Calculated properties

BaIr2Tl5 [Immm] by MACE-MPA-0 (machine-learned potential) → VRH shear modulus G 14.32 GPa, Hill-averaged Young's modulus 38.99 GPa, ν (Hill average) 0.361, v$_L$ (polycrystal) 2.350 km/s, polycrystalline transverse sound velocity 1.096 km/s, Debye characteristic temperature from elastic data 122.7 K